crystal, system, theory, γ_surf [J/m²], expt.
body-centered cubic molybdenum, "(111) face, t_film = 4.5 Å", MEAM (force field), 3.14, Mo (Im-3m): mean surface energy 1.96 J/m² (solid at melting point)